A surface O atom (bonded to 2 Si, and to Al of the adsorbate; 0.1 Å above the adsorbate-free surface's top heavy atom) beside intact adsorbed AlMe2(OiPr) on bare alpha-quartz SiO2 (0001) with a siloxane (Si–O–Si) bridged termination (θ = 0.70 nm⁻²) was studied in PBEsol ΔSCF on r2SCAN+rVV10 geometries (remark: its lab check passed, but had no case like this), where its BE(O 1s) relative to E_vac of the surface prior to adsorption (single-line experimental calibration) equals 538.98 eV and its O 1s chemical shift referenced to the substrate's own O 1s line equals 0.69 eV.
Within PBEsol ΔSCF on r2SCAN+rVV10 geometries, a surface O atom (bonded to 3 Al, and to S of the adsorbate; 0.1 Å below the adsorbate-free surface's top heavy atom) beside adsorbed atomic S on clean α-Al2O3(0001) slab (θ = 0.73 nm⁻²) (remark: its lab check passed, but had no case like this) is found to have a BE(O 1s) relative to E_vac of the surface prior to adsorption (single-line experimental calibration) of 537.30 eV and an O 1s chemical shift referenced to the substrate's own O 1s line of 1.84 eV.